Simulation summary

compound	space group	functional	remark	result
Al3B2As5	Imm2	rVV10	-	reciprocal of the direction-averaged inverse hole effective mass 0.208 m_0
CsCu2VS4	Ama2	r2SCAN	-	reciprocal of the direction-averaged inverse hole effective mass 1.511 m_0; maximum zone-centre phonon frequency ω_max of the modelled cell 482.6 cm-1
ScGa2AlO6	C2/m, #12	PBEsol	-	reciprocal of the direction-averaged inverse hole effective mass 1.079 m_0
NaAgHgSiTe4	I-4	PBEsol	doubtful: two programs disagree under PBEsol	reciprocal of the direction-averaged inverse hole effective mass 0.386 m_0
Sn3ZrSe8	P-3m1, #164	r2SCAN	-	reciprocal of the direction-averaged inverse hole effective mass 0.319 m_0
LiY2AuO2Te2	P-4m2, #115	LDA	-	reciprocal of the direction-averaged inverse hole effective mass 0.357 m_0
Hf2ZrPbO8	I-4, #82	r2SCAN	doubtful: two programs disagree under PBEsol	reciprocal of the direction-averaged inverse hole effective mass 3.498 m_0
CaHg2ZnS4	P3m1, #156	MS-PBEl	-	reciprocal of the direction-averaged inverse hole effective mass 0.439 m_0
Zr3S5Te	P31m, #157	r²SCAN+SOC	-	reciprocal of the direction-averaged inverse hole effective mass 0.579 m_0
ZnTiTeO6	P312	PBEsol	doubtful	reciprocal of the direction-averaged inverse hole effective mass 2.630 m_0
Sr3PtO4	I4/mmm	PBEsol	doubtful	reciprocal of the direction-averaged inverse hole effective mass 2.026 m_0
SrCa3O4	P-43m, #215	r²SCAN+D4	doubtful	reciprocal of the direction-averaged inverse hole effective mass 3.271 m_0
NaGeCl3	R3c, #161	r2SCAN	-	reciprocal of the direction-averaged inverse hole effective mass 1.509 m_0
RbHgInBr6	P312	r2SCAN	doubtful	reciprocal of the direction-averaged inverse hole effective mass 3.117 m_0
Ba2FeSbO6	Fm-3m, #225	PBEsol	not the ground state; doubtful	reciprocal of the direction-averaged inverse hole effective mass 0.669 m_0
KCaP	P-62m	PBEsol	-	reciprocal of the direction-averaged inverse hole effective mass 0.704 m_0
RbOsF6	R-3m, #166	MGGAC	doubtful	reciprocal of the direction-averaged inverse hole effective mass 6.941 m_0
LaSb2O4Br	P4/mmm, #123	HLE17	-	reciprocal of the direction-averaged inverse hole effective mass 0.973 m_0
Ga5Sc3N8	P3m1	r²SCAN+rVV10	-	reciprocal of the direction-averaged inverse hole effective mass 0.688 m_0
CaRhO6Br	P312, #149	LAK	-	reciprocal of the direction-averaged inverse hole effective mass 2.028 m_0
C2ZnN2S2	P21/c	r2SCAN	doubtful	reciprocal of the direction-averaged inverse hole effective mass 3.327 m_0
Cs2Na2OIBr	I4mm, #107	PBEsol	doubtful	reciprocal of the direction-averaged inverse hole effective mass 1.739 m_0
Cs3RbS2	P-4m2, #115	LDA	-	reciprocal of the direction-averaged inverse hole effective mass 2.033 m_0; arithmetic mean of the Voigt and Reuss shear moduli 5.64 GPa; E_VRH 15.52 GPa; C11 28.48 GPa; C12 19.70 GPa
In5As4Sb	R3m, #160	MGGAC	-	reciprocal of the direction-averaged inverse hole effective mass 0.172 m_0